Computed values

Calculations on BiCd2SbO6 [R-3, rhombohedral] with PBEsol+U+D3(BJ) yield a lowest optical phonon at the zone centre (negative if imaginary) of 70.78 cm⁻¹, a mean electronic relative permittivity of 5.741, a long-wavelength refractive index (mean over directions) of 2.396 and a birefringence (extraordinary less ordinary index) of -0.152. With PET-OMat-S (machine-learned potential), we obtain for CaBaN4 [C2, monoclinic] (ε_biax = -1% in the (001) plane) a lowest optical phonon at the zone centre (negative if imaginary) of 111.6 cm⁻¹. With r²SCAN, we obtain for AlGa3As2P2 [Pmm2, orthorhombic] a lowest optical phonon at the zone centre (negative if imaginary) of 74.36 cm⁻¹, a mean lattice thermal conductivity at 300 K of 35.81 W/(m K) and a mean lattice thermal conductivity at 300 K with a single isotope of each element of 36.65 W/(m K). Calculations on CuIn [P63/mmc, hexagonal] with PET-OMat-S (machine-learned potential) yield a lowest optical phonon at the zone centre (negative if imaginary) of 94.79 cm⁻¹. Calculations on RhIr5Si4 [C2/m, monoclinic] with r²SCAN yield a lowest optical phonon at the zone centre (negative if imaginary) of 81.81 cm⁻¹. Calculations on NbMoN [P4/nmm] (+1% biaxial strain in the (001) plane) with r²SCAN yield a lowest optical phonon at the zone centre (negative if imaginary) of 138.2 cm⁻¹. With PBEsol, we obtain for RaCaSe2 [R-3m] a lowest optical phonon at the zone centre (negative if imaginary) of 80.61 cm⁻¹, a mean electronic relative permittivity of 5.763, a long-wavelength refractive index (mean over directions) of 2.401 and a birefringence (extraordinary less ordinary index) of 0.044. Calculations on GaCd2AgO4 [Pmn21, orthorhombic] with MACE-MPA-0 (machine-learned potential) yield a lowest optical phonon at the zone centre (negative if imaginary) of 41.65 cm⁻¹.